Q: What does r2SCAN meta-GGA give for TmAcNpO6 (P-31c)?
A: The electron mass (in the ab plane) is 28 m_e and the electron mass (along c) is 44 m_e.

Q: What does r2SCAN+U+rVV10 give for Tl2Mn3Br8 (C2/m)?
A: The electron mass (at 11° from the normal to the bc plane) is 3.4 m_e, the electron mass (at 11° from c) is 5.0 m_e and the electron mass (along b) is 7.4 m_e.

Task: estimate the r2SCAN+U result for MgNiSi2O6 (C2/c).
Answer: electron mass (along b) 5.3 m_e, electron mass (at 15° from [10−1]) 33 m_e and electron mass (at 20° from [101]) 48 m_e

Q: What does r2SCAN+rVV10 give for K2SnSb2Se6 (P-3)?
A: The electron mass (in the ab plane) is 0.45 m_e and the electron mass (along c) is 0.67 m_e.

Task: estimate the r2SCAN+rVV10 result for C4H12O10Sr (P-1).
Answer: electron mass (at 28° from the normal to the bc plane) 4.1 m_e, electron mass (at 14° from [11−1]) 4.8 m_e and electron mass (at 18° from the normal to the ac plane) 14 m_e

Task: estimate the r2SCAN meta-GGA result for BaSeO3 (P21/m).
Answer: electron mass (at 5° from the normal to the bc plane) 1.1 m_e, electron mass (along b) 1.4 m_e and electron mass (at 5° from c) 2.2 m_e

Task: estimate the r2SCAN meta-GGA result for LaAgNb2O7 (I-4m2).
Answer: electron mass (in the ab plane) 0.38 m_e

Task: estimate the r2SCAN+rVV10 result for Ag2CuBr4 (I-42m).
Answer: electron mass (in the ab plane) 7.7 m_e and electron mass (along c) 21 m_e